- Li$_{7}$Sr$_{2}$CuN$_{4}$ in Imm2: r²SCAN Cu-site V$_{zz}$ -8.99 ×10²¹ V/m², EFG asymmetry (Cu) 0.05, Cu quadrupolar coupling constant C$_{Q}$ (absolute value) 47.8 MHz, highest-frequency Cu NQR line 23.9 MHz
- BaEuGa$_{4}$O$_{8}$ in Imm2: r²SCAN Ga 4s orbital occupancy per atom 0.5, centre of gravity of the occupied Ga 4s states with respect to the Fermi energy -9.22 eV, Ga 4p orbital occupancy per atom 0.8, centre of gravity of the occupied Ga 4p states with respect to the Fermi energy -6.94 eV, O 2p orbital occupancy per atom 5.0, centre of gravity of the occupied O 2p states with respect to the Fermi energy -5.87 eV